At the r²SCAN level, F-43m GaAs containing 6.9×10²⁰ cm⁻³ of Sb_As defects (3.12% of As sites) (periodic charge-neutral doping, pristine r2SCAN lattice constants, SOC not included) (remark: not checked against measurements) shows an rms electron–impurity matrix element times supercell volume at momentum transfer 0.96 Å⁻¹, 0.42 eV from the band edge of 47 eV Å³. According to r²SCAN, Si-substituted BP (F-43m, B-site dopant fraction 6.25%, dopant concentration 2.7×10²¹ cm⁻³) (periodic charge-neutral doping, pristine r2SCAN lattice constants, SOC not included) (remark: not checked against measurements) has an rms electron–impurity matrix element times supercell volume at momentum transfer 1.39 Å⁻¹, 0.10 eV from the band edge of 34 eV Å³. According to LAK on r2SCAN geometries, In2O3 (Ia-3) doped with selenium to 9.5×10²⁰ cm⁻³ (2.08% of the oxygen sites) (periodic charge-neutral doping, pristine r2SCAN lattice constants, SOC not included) (remark: not checked against measurements) has an rms electron–impurity matrix element times supercell volume at momentum transfer 0.62 Å⁻¹, 1.21 eV from the band edge of 27 eV Å³. At the TASK on r2SCAN geometries level, Se-substituted BAs (F-43m, As-site dopant fraction 3.12%, dopant concentration 1.1×10²¹ cm⁻³) (periodic charge-neutral doping, pristine r2SCAN lattice constants, SOC not included) (remark: not checked against measurements) shows an rms electron–impurity matrix element times supercell volume at momentum transfer 0.66 Å⁻¹, 0.01 eV from the band edge of 6 eV Å³. At the TASK on r2SCAN geometries level, cubic ZnS (F-43m) containing 1.6×10²¹ cm⁻³ substitutional Cl on S sites (6.25% site fraction) (periodic charge-neutral doping, pristine r2SCAN lattice constants, SOC not included) (remark: not checked against measurements) shows an rms electron–impurity matrix element times supercell volume at momentum transfer 1.17 Å⁻¹, 1.21 eV from the band edge of 34 eV Å³. At the HSE06 on r2SCAN geometries level, Ge-substituted InN (P63mc, In-site dopant fraction 2.78%, dopant density 8.9×10²⁰ cm⁻³) (periodic charge-neutral doping, pristine r2SCAN lattice constants, SOC not included) (remark: not checked against measurements) shows an rms electron–impurity matrix element times supercell volume at momentum transfer 0.55 Å⁻¹, 1.44 eV from the band edge of 39 eV Å³. At the HSE06 on r2SCAN geometries level, Sc-substituted GaAs (F-43m, Ga-site dopant fraction 6.25%, dopant concentration 1.4×10²¹ cm⁻³) (periodic charge-neutral doping, pristine r2SCAN lattice constants, SOC not included) (remark: not checked against measurements) shows an rms electron–impurity matrix element times supercell volume at momentum transfer 1.11 Å⁻¹, 0.41 eV from the band edge of 74 eV Å³. At the r²SCAN level, InGaZnO4 (R3m) with [La_In] = 7.7×10²⁰ cm⁻³ (6.25% of all In sites) (crystalline, Ga and Zn in distinct layers, ordered neutral dopants, lattice constants fixed at pristine r2SCAN values, SOC neglected) (remark: not checked against measurements) shows an rms electron–impurity matrix element times supercell volume at momentum transfer 0.60 Å⁻¹, 1.09 eV from the band edge of 30 eV Å³. At the HSE06 on r2SCAN geometries level, InGaZnO4 in the R3m structure with 11.1% Te occupancy of the In positions (dopant density 1.4×10²¹ cm⁻³) (gallium and zinc occupying different crystal layers, neutral dopant superlattice, r2SCAN cell parameters of the undoped host, site symmetry m (Cs), SOC excluded) (remark: not checked against measurements; another form is close in energy, and other methods may prefer it) shows an rms electron–impurity matrix element times supercell volume at momentum transfer 0.73 Å⁻¹, 1.51 eV from the band edge of 120 eV Å³. At the LAK on r2SCAN geometries level, rutile GeO2 (P42/mnm) with Si at 4.17% of the Ge positions and a dopant density of 1.5 × 10²¹ /cm³ (periodic charge-neutral doping, pristine r2SCAN lattice constants, SOC not included) (remark: not checked against measurements) shows an rms electron–impurity matrix element times supercell volume at momentum transfer 0.73 Å⁻¹, 1.54 eV from the band edge of 40 eV Å³. According to LAK on r2SCAN geometries, F-43m SiGe containing 7.3×10²⁰ cm⁻³ of O_Ge defects (3.12% of Ge sites) (ordered alloy, periodic array of neutral dopants, at the undoped r2SCAN lattice, site symmetry mm2, no spin-orbit coupling) (remark: not checked against measurements) has an rms electron–impurity matrix element times supercell volume at momentum transfer 0.57 Å⁻¹, 0.04 eV from the band edge of 13 eV Å³. At the HSE06 on r2SCAN geometries level, F-43m AlP containing 3.8×10²⁰ cm⁻³ of Se_P defects (1.56% of P sites) (periodic charge-neutral doping, pristine r2SCAN lattice constants, SOC not included) (remark: not checked against measurements) shows an rms electron–impurity matrix element times supercell volume at momentum transfer 1.15 Å⁻¹, 0.00 eV from the band edge of 98 eV Å³. According to LAK on r2SCAN geometries, Sb-substituted anatase TiO2 (I41/amd) ([Sb] = 1.8×10²¹ cm⁻³, 6.25% of Ti sites) (periodic charge-neutral doping, pristine r2SCAN lattice constants, SOC not included) (remark: not checked against measurements) has an rms electron–impurity matrix element times supercell volume at momentum transfer 0.66 Å⁻¹, 0.12 eV from the band edge of 38 eV Å³. According to HSE06 on r2SCAN geometries, F-43m AlAs containing 6.8×10²⁰ cm⁻³ of Se_As defects (3.12% of As sites) (periodic charge-neutral doping, pristine r2SCAN lattice constants, SOC not included) (remark: not checked against measurements) has an rms electron–impurity matrix element times supercell volume at momentum transfer 1.11 Å⁻¹, 0.00 eV from the band edge of 73 eV Å³. At the HSE06 on r2SCAN geometries level, In2O3 (Ia-3) with Re on 3.12% of the In sites (9.5×10²⁰ cm⁻³) (periodic array of neutral dopants, site beside 6 O, at the undoped r2SCAN lattice, site symmetry -3, no spin-orbit coupling) (remark: not checked against measurements) shows an rms electron–impurity matrix element times supercell volume at momentum transfer 0.62 Å⁻¹, 1.21 eV from the band edge of 29 eV Å³. At the TASK on r2SCAN geometries level, InGaZnO4 (R3m) with [Lu_In] = 7.7×10²⁰ cm⁻³ (6.25% of all In sites) (crystalline, Ga and Zn in distinct layers, ordered neutral dopants, lattice constants fixed at pristine r2SCAN values, SOC neglected) (remark: not checked against measurements) shows an rms electron–impurity matrix element times supercell volume at momentum transfer 0.60 Å⁻¹, 1.09 eV from the band edge of 47 eV Å³.